Crystal; Symmetry; Case; Functional; Result
RbKAuSb; Ama2; neutral K vacancy, 32-atom cell, from the pure elements; r²SCAN; formation enthalpy 1.53 eV
LaPtAuAl2; P4/nmm; -; PET-OMAD-S (machine-learned potential); enthalpy of formation -0.93 eV atom⁻¹
K3Cu3P2; R-3m; neutral He interstitial defect, 32-atom cell, from the pure elements; PBEsol; formation enthalpy 0.75 eV
lithium azide; R-3m; -; GW (G₀W₀@r2SCAN); calculated band gap 7.21 eV